First-principles data

According to r²SCAN, Bi$_4$O$_7$ in P2$_1$, #4 has a density of 9.09 g/cm³ and a cohesive energy of 3.81 eV/atom.
At the r²SCAN level, YIrSi in P$\bar{6}$m2, #187 shows a theoretical band gap of 0.00 eV. Experimentally, YIrSi (Pnma) has a band gap of 0 eV (a metal, no gap).
At the r²SCAN level, L21 Ru$_2$TiAl shows an energy of formation of -0.83 eV/atom.
At the r2SCAN+U level, CoTiCl$_5$ in C2/m, #12 shows an energy of formation of -1.53 eV/atom.